First-principles data

formula & space group & system & functional & carbon-13 contact hyperfine coupling [MHz] & anisotropic ¹³C HFC A_aniso (A∥ = A_iso + 2A_aniso) [MHz] & atomic spin population (Voronoi partitioning) [electrons] \\
\hline
C & Fd3̄m & point defect Ti_C, charge +1, spin 1/2, about C1 symmetry, nucleus: C with 4 C at 1.48 to 1.57 Å, 2.68 Å from the atom with the most spin & DD-PBE0 on HSE06 geometries & 7.85 & 0.63 & 0.004 \\
4H-SiC & - & point defect Au_Si, 4H polytype, charge 0, spin 3/2, on the hexagonal site of Si, about C3v symmetry, nucleus: C with 3 Si at 1.85 to 1.86 Å and 1 Au at 2.12 Å, 2.12 Å from the atom with the most spin, mean of 3 alike & DD-PBE0 on HSE06 geometries & 10.2 & 10.4 & 0.386 \\